## hydroxylated monoclinic HfO2(-111), with 2.3 terminal OH, 2.3 bridging OH and 2.3 H2O per nm², N atom (in C4H13N2Si; bonded to 2 C and Si, and to Hf of the surface) of the adsorbed product of the step O-H* + SiH(NMe2)3 → O-SiH(NMe2)2* + HNMe2, coverage 0.76 per nm²
PBEsol ΔSCF on r2SCAN+rVV10 geometries results
remark: its lab check passed, but had no case like this; the product may have lower forms
binding energy Eb of the nitrogen 1s level with respect to the vacuum level of the surface without adsorbates (calibrated to one measured line): 403.76 eV

## clean GaAs(110), N atom (bonded to 2 C and Ti, and to Ga of the surface; one of 2 alike) of intact adsorbed Ti(NMe2)4, coverage 0.74 per nm²
HSE06 ΔSCF on r2SCAN+rVV10 geometries results
remark: its lab check passed, but had no case like this
binding energy Eb of the nitrogen 1s level with respect to the vacuum level of the surface without adsorbates (calibrated to one measured line): 403.68 eV